DFT-r2SCAN run on CrCo7 intermetallic in P-6m2 finished: formation energy = 0.11 eV per atom
DFT-r2SCAN run on SrMgAu2Al2 in P-3m1 finished: width of hyperbolic range = 0.59 eV, mean interband ε2 from 800 to 2500 nm = 20
DFT-r2SCAN run on Sc6RhPd2 intermetallic in Immm finished: mean Bader basin volume (Sc) = 14.8 Å³, mean Bader basin volume (Rh) = 36.8 Å³, mean Bader basin volume (Pd) = 27.8 Å³
DFT-r2SCAN run on FeGeOTe in P212121 finished: sizes of spin moments (with spin-orbit coupling, Fe) = 3.03 μB
DFT-r2SCAN run on LaScRh2Ga2 intermetallic in P-3m1 finished: absorption of a small sphere in water (400 to 700 nm) = 18 μm²/μm³, absorption of a small sphere in water (700 to 1350 nm) = 5.7 μm²/μm³
DFT-r2SCAN run on Sr2GaGeN in P21/m finished: electrons per atom (filled shells, Ge 4p) = 3.6, band centre from the valence band top (filled shells, Ge 4p) = -1.81 eV, electrons per atom (filled shells, N 2p) = 4.6, band centre from the valence band top (filled shells, N 2p) = -2.53 eV
r²SCAN+rVV10 run on Tl2AgGeBr5 in Cmc21 finished: mean Bader basin volume (Tl) = 30.8 Å³, mean Bader basin volume (Ag) = 22.7 Å³, mean Bader basin volume (Ge) = 18.4 Å³, mean Bader basin volume (Br) = 34.2 Å³
r²SCAN+U run on CsNiPdF6 in C2 finished: site moments (Ni) = 1.74 μB, site moments (Pd) = 0.62 μB
DFT-r2SCAN run on Sc4PdGaAl2 in R-3m finished: elastic constant (C11) = 162 GPa, elastic constant (C12) = 61.1 GPa, elastic constant (C13) = 45.7 GPa, elastic constant (C33) = 177 GPa, elastic constant (C44) = 32.3 GPa, elastic constant (C14) = -25.7 GPa
DFT-r2SCAN run on molybdenum iridium germanide (MoIr2Ge3) in Pmc21 finished: plasma frequency = 2.98 eV, rms Fermi velocity = 2.59 ×10⁵ m/s, resistivity times mean free path = 16.3 ×10⁻¹⁶ Ω m², lowest plasma frequency = 1.94 eV, highest plasma frequency = 3.89 eV, resistivity times mean free path along best axis = 11.0 ×10⁻¹⁶ Ω m²
r²SCAN shifted to the HSE06 gap run on rubidium praseodymium niobium oxide (RbPrNb2O7) in Imma (remark: 4f levels left out) finished: onset of direct absorption at 1 per μm = 3.84 eV, computed onset above band gap = 0.39 eV, onset of direct absorption at 10 per μm = 5.18 eV, direct absorption at 589 nm = 0.00 per μm, efficiency of an ideal solar cell 0.5 μm thick by direct absorption = 0.3 %
DFT-r2SCAN run on Sc6Pt2In intermetallic in Immm finished: colour CIELAB (L*) = 77, colour CIELAB (a*) = 2, colour CIELAB (b*) = 7, colour CIELAB (C*) = 7